Calculated properties

Crystal, Space group, Case, Functional, Remark, Result
monoclinic Ga₂O₃, -, "Zr_Ga center, 4i site at (0.34, 0, 0.19)", r2SCAN with HSE06 band edges, further charges may be stable, donor level (+/0) below Ec 0.03 eV
WSeS, "P3̄m1, No. 164", "V_Se center, 2d position, fractional coordinates 1/3, 2/3, 0.44, growth conditions that best promote this defect", r2SCAN+rVV10 with HSE06 band edges, -, formation energy with the Fermi level at midgap 1.83 eV
HfNb2C2, Immm, "(001) surface, ending in half a plane of Hf over C", DFT-r2SCAN, -, workfunction 2.8 eV
HfZrAu₂Ga₂, "P6̄m2, No. 187", "(101̄0) surface, terminated by half a plane of Au over 2 Ga", DFT-r2SCAN, -, workfunction 4.3 eV
La₁₀Se₁₉, "P4₂/n, No. 86", self-trapped hole (STH), r2SCAN+rVV10, -, trapping energy E_trap 0.14 eV
monoclinic HfO₂, -, Ti_Hf–Sn_Hf, DFT-HSE06, -, total spin moment for q = +1 1 μ_B; total spin moment for q = 0 0 μ_B; total spin moment for q = -1 1 μ_B; total spin moment for q = -3 1 μ_B
δ-GeS₂, -, Al_Ge center, r2SCAN+rVV10 with HSE06 band edges, further charges may be stable, no. of unpaired electrons for defect charge 0 1; no. of unpaired electrons for defect charge -1 0.00
Zr₅Ti₇O₂₄, "Pc, No. 7", "Nb_Ti center, 2a site at (0.35, 0.08, 0.75)", r2SCAN with HSE06 band edges, -, no. of unpaired electrons for defect charge +1 0.00; no. of unpaired electrons for defect charge 0 1
Ta2Pd3Se8, Pbam, Mo on Ta's site, r2SCAN with HSE06 band edges, -, zero-phonon line for hole capture in charge state 0 0.80 eV; relaxation energy for hole capture in charge state 0 0.05 eV; PL peak position for radiative hole capture by the 0 charge state 0.75 eV; luminescence band width at 300 K for capture of a hole by the defect with charge 0 0.12 eV
Mg2HgZn2Se5, I-4m2, "neutral Hg vacancy, Hg-rich", r2SCAN+rVV10, -, unrelaxed defect formation energy 2.84 eV; variation of the total magnetic moment 0.0 μ_B
Sr₃Si₀.₆₂₅Ge₀.₃₇₅O, "Pnma, No. 62", substitutionally disordered alloy, r2SCAN+rVV10, -, formation enthalpy -1.6 eV per atom
YSeF, "P2₁/m, No. 11", "Seᵢ center, at the chemical potential limit most favorable to the defect", r2SCAN with HSE06 band edges, -, charge-state +2 formation energy (EF at the VB maximum) 0.74 eV; charge-state 0 formation energy (EF at the VB maximum) 1.03 eV; charge-state -2 formation energy (EF at the VB maximum) 4.94 eV
AgInTeSe, I212121, -, r2SCAN+rVV10, -, energy above hull (E_hull) 11 meV/atom; cohesive energy per atom 3.16 eV per atom; volumetric mass density 5.86 g/cc; spin-orbit-corrected formation energy per atom -0.397 eV per atom
SnGeTe₂, "R3m, No. 160", Hᵢ center, DD-RSH-CAM, -, acceptor level (0/−) above Ev 0.00 eV; acceptor level (0/−) below Ec 0.19 eV
La4Ti5Si4O22, C2/m, "(010) surface, ending in half a plane of Ti2O12 over La4Ti3Si4O10", r2SCAN+U, -, surface energy 1.5 J/m^2
Ge₇Si₂₅, "P1, No. 1", "Ga_Ge center, 1a site at (1.0, 0.99, 0.25)", DFT-HSE06, -, acceptor level (0/−) above Ev 0.03 eV; acceptor level (0/−) below Ec 1.03 eV